1. amorphous As27Se42S31 (at.%): r2SCAN with HSE06's shift (remark: a learned potential made the glass; this method failed a lab check: Tauc gap, between like materials) calculated Tauc gap energy E_T 1.67 eV
2. amorphous Si65Al35 oxynitride with 53% N: r2SCAN with HSE06's shift (remark: a learned potential made the glass) calculated Tauc gap energy E_T 4.94 eV, refractive index n at λ = 633 nm 1.826
3. amorphous Sb33Te67: r2SCAN+rVV10 (remark: a learned potential made the glass) Young's modulus (Y) 20.6 GPa, CN_avg 2.61, ΔE_form 0.0198 eV/atom
4. amorphous La2O3–Bi2O3–TeO2 (28.4 mol% La2O3, 20.9 mol% Bi2O3, 50.7 mol% TeO2): r2SCAN with HSE06's shift (remark: a learned potential made the glass) refractive index n at λ = 633 nm 2.139
5. amorphous In12Ge11Te77: r2SCAN+rVV10 (remark: a learned potential made the glass) density (d) 5.695 g/cc, Young's modulus (Y) 22.5 GPa, CN_avg 2.75, average distance between bonded atoms 2.806 angstrom, ΔE_form -0.0327 eV/atom
6. amorphous SnO2–SiO2–Ga2O3–ZnO (59.4 mol% SnO2, 31.2 mol% SiO2, 4.2 mol% Ga2O3, 5.2 mol% ZnO): r2SCAN with HSE06's shift (remark: a learned potential made the glass) refractive index n at λ = 633 nm 1.850
7. amorphous Sb42Te58: r2SCAN+rVV10 (remark: a learned potential made the glass) density (d) 5.849 g/cc, Young's modulus (Y) 20.2 GPa, CN_avg 2.62, average distance between bonded atoms 2.890 angstrom, ΔE_form 0.00285 eV/atom
8. amorphous Al2O3–MgO–ZrO2 (42.9 mol% Al2O3, 48.6 mol% MgO, 8.6 mol% ZrO2): r2SCAN with HSE06's shift (remark: a learned potential made the glass) calculated Tauc gap energy E_T 5.56 eV, refractive index n at λ = 633 nm 1.709